* wurtzite GaN with Li on 12.5% of the cation sites and Ta on 12.5% of the cation sites, stress-free, one quasi-random Ga36Li6Ta6N48 cell, uniform polarization reversal through the layered hexagonal structure: PBEsol (remark: not checked against measurements) ΔEsw (switching barrier) 195.1 meV per formula unit, total energy change on polarization reversal with the dopant configuration frozen -12.6 meV per formula unit, half of the polarisation reversal 2P_s along the c-axis 115.1 μC/cm2
* polar orthorhombic (Pca21) Hf₀.₇₅Zr₀.₂₅O₂ with Ti on 3.12% of the cation sites, fully relaxed, one Hf₂₃Zr₈TiO₆₄ SQS, lowest unconstrained polarization switching pathway found for 32 f.u.: LDA (remark: not checked against measurements) ΔEsw (switching barrier) 55.5 meV per formula unit
* polar orthorhombic (Pca21) ZrO2 with Mg on 3.12% of the cation sites and Nb on 6.25% of the cation sites, stress-free, one quasi-random Zr29Nb2MgO64 cell, uniform polarization reversal with the polar and spacer layers swapping roles: PBEsol (remark: not checked against measurements; another path to the same state is lower) ΔEsw (switching barrier) 91.3 meV per formula unit
* polar orthorhombic (Pca21) Hf0.5Zr0.5O2 with Sr on 3.12% of the cation sites and compensating vacancies on 1.56% of the O sites, (111) film at +1% biaxial strain, one quasi-random Zr16Hf15SrO63 cell, uniform polarization reversal through the tetragonal structure: r²SCAN (remark: not checked against measurements) ΔEsw (switching barrier) 45.9 meV per formula unit, total energy change on polarization reversal with the dopant configuration frozen 22.5 meV per formula unit, half of the polarisation reversal 2P_s along the c-axis 44.5 μC/cm2
* polar orthorhombic (Pca21) HfO₂ with Sr on 6.25% of the cation sites and compensating vacancies on 3.12% of the O sites, (111) film, 0% biaxial strain, one Hf₃₀Sr₂O₆₂ SQS, lowest-barrier unconstrained switching path found, 32 f.u.: r²SCAN+rVV10 (remark: not checked against measurements) ΔEsw (switching barrier) 24.3 meV per formula unit
* polar orthorhombic (Pca21) HfO₂ with Lu on 6.25% of the cation sites and compensating vacancies on 1.56% of the O sites, (111)-oriented film at -2% epitaxial strain, biaxial, one Hf₃₀Lu₂O₆₃ special quasirandom structure, uniform switching through the Pbcm phase, oxygen ions passing through the cation planes: PBEsol (remark: not checked against measurements) ΔEsw (switching barrier) 149.9 meV per formula unit, total energy change on polarization reversal with the dopant configuration frozen 8.3 meV per formula unit, half of the polarisation reversal 2P_s along the c-axis 66.1 μC/cm2
* polar orthorhombic (Pca21) Hf₀.₂₅Zr₀.₇₅O₂ with Ge on 3.12% of the cation sites, fully relaxed, one Zr₂₄Hf₇GeO₆₄ SQS, lowest unconstrained polarization switching pathway found for 32 f.u.: PBEsol (remark: not checked against measurements) ΔEsw (switching barrier) 25.9 meV per formula unit
* polar orthorhombic (Pca21) HfO2 with Al on 12.5% of the cation sites and Mo on 6.25% of the cation sites, stress-free, one quasi-random Hf26Al4Mo2O64 cell, uniform polarization reversal with the polar and spacer layers swapping roles: PBEsol (remark: not checked against measurements) ΔEsw (switching barrier) 19.0 meV per formula unit, total energy change on polarization reversal with the dopant configuration frozen -17.6 meV per formula unit, half of the polarisation reversal 2P_s along the c-axis 35.4 μC/cm2
* wurtzite-type GaN with indium substituted on 16.7% of the cation sites, (0001) film, +1% biaxial strain, one Ga₄₀In₈N₄₈ SQS, lowest-barrier unconstrained switching path found, 48 f.u.: PBEsol (remark: not checked against measurements) ΔEsw (switching barrier) 105.9 meV per formula unit
* polar orthorhombic (Pca21) Hf₀.₅Zr₀.₅O₂ with Ge on 3.12% of the cation sites and Ce on 3.12% of the cation sites, fully relaxed, one Hf₁₅Zr₁₅GeCeO₆₄ SQS, lowest unconstrained polarization switching pathway found for 32 f.u.: r²SCAN (remark: not checked against measurements) ΔEsw (switching barrier) 27.6 meV per formula unit
* orthorhombic Pca2₁ Hf₀.₅Zr₀.₅O₂, (011)-oriented film at +1% epitaxial strain, biaxial, one Hf₁₆Zr₁₆O₆₄ special quasirandom structure, uniform switching through the Pbcm phase, oxygen ions passing through the cation planes: LDA (remark: not checked against measurements) ΔEsw (switching barrier) 150.7 meV per formula unit, half of the polarisation reversal 2P_s along the c-axis 67.6 μC/cm2
* Ca/Ti co-substituted wurtzite AlN with cation-site fractions of 16.7% Ca and 16.7% Ti, (0001) layer under equibiaxial strain of -1%, one Al₃₂Ca₈Ti₈N₄₈ special quasi-random cell, domain-wall-free polarity inversion through the h-BN-like layered structure: LDA (remark: not checked against measurements) ΔEsw (switching barrier) 355.6 meV per formula unit, total energy change on polarization reversal with the dopant configuration frozen -5.8 meV per formula unit, half of the polarisation reversal 2P_s along the c-axis 124.7 μC/cm2
* wurtzite AlN with Mg on 16.7% of the cation sites and Zr on 16.7% of the cation sites, (0001) film at +1% biaxial strain, one quasi-random Al32Mg8Zr8N48 cell, lowest unconstrained path found for polarization reversal in 48 formula units: HSE06 on r²SCAN+rVV10 geometries (remark: not checked against measurements) ΔEsw (switching barrier) 54.3 meV per formula unit
* polar orthorhombic (Pca21) HfO2 with Tm on 12.5% of the cation sites and compensating vacancies on 3.12% of the O sites, stress-free, one quasi-random Hf28Tm4O62 cell, uniform polarization reversal with oxygen crossing the cation planes, through Pbcm: r²SCAN+rVV10 (remark: not checked against measurements) ΔEsw (switching barrier) 182.8 meV per formula unit, total energy change on polarization reversal with the dopant configuration frozen 19.8 meV per formula unit, half of the polarisation reversal 2P_s along the c-axis 70.0 μC/cm2
* wurtzite AlN with Zn on 12.5% of the cation sites and Sn on 12.5% of the cation sites, stress-free, one quasi-random Al36Zn6Sn6N48 cell, lowest unconstrained path found for polarization reversal in 48 formula units: LDA (remark: not checked against measurements) ΔEsw (switching barrier) 88.5 meV per formula unit
* polar orthorhombic (Pca21) HfO₂ with Be on 3.12% of the cation sites and compensating vacancies on 1.56% of the O sites, (111)-oriented film at +2% epitaxial strain, biaxial, one Hf₃₁BeO₆₃ special quasirandom structure, uniform switching through the Pbcm phase, oxygen ions passing through the cation planes: r²SCAN (remark: not checked against measurements) ΔEsw (switching barrier) 213.8 meV per formula unit, total energy change on polarization reversal with the dopant configuration frozen 22.8 meV per formula unit, half of the polarisation reversal 2P_s along the c-axis 77.3 μC/cm2